DFT results

Sc4AgZnAl2 (R-3m)
functional: r2SCAN
mean imaginary part of the interband dielectric function from 800 to 2500 nm: 22

ordered Ta0.25Nb0.75Mn (P4/mmm, no. 123)
functional: r2SCAN
remark: metallic, and in good metals electrons carry most of the heat
K/G: 2.13
speed of sound (longitudinal): 6.24 km s⁻¹
transverse sound velocity: 3.35 km s⁻¹
average sound velocity: 3.74 km s⁻¹
Debye temperature TD: 460 K
amorphous limit of the lattice thermal conductivity: 1.2 W/(m·K)

Ti6Ni16Ge7 (Fm-3m)
functional: r2SCAN
plasma energy: 1.99 eV
√⟨v_F²⟩: 1.80 ×10⁵ m/s
ρλ: 24.5 ×10⁻¹⁶ Ω m²

Rh3Sc2O8 (C2/m, no. 12)
functional: r2SCAN
mean Bader charge on scandium atoms: 2.12 e
mean Bader charge on rhodium atoms: 1.46 e
mean Bader charge on oxygen atoms: -1.08 e